DFT results

Within ωB97X-D3(BJ), the gas-phase protolysis In(CH3O)(CH3)2 + CH3OH → In(CH3O)2(CH3) + CH4 is found to have an In–C bond distance (reacting bond, first reactant) of 2.13 Å, an In-C Mayer BO (reacting bond, reactant 1) of 1.05, a q(In) (Hirshfeld, reactant 1) of 0.66 e, a length of the reacting H–O bond in the second reactant of 0.96 Å and a MBO of the reacting H–O bond in reactant 2 of 0.98.
Within ωB97X-D3(BJ), the exchange reaction In(CH3)3(g) + SnCl4(g) → In(CH3)2Cl(g) + Sn(CH3)Cl3(g) is found to have an In–C bond distance (reacting bond, first reactant) of 2.15 Å, an In-C Mayer BO (reacting bond, reactant 1) of 1.03, a q(In) (Hirshfeld, reactant 1) of 0.60 e, a length of the reacting Sn–Cl bond in the second reactant of 2.28 Å, a MBO of the reacting Sn–Cl bond in reactant 2 of 1.04 and a net atomic charge of Sn in the second reactant from Hirshfeld analysis of 0.56 e.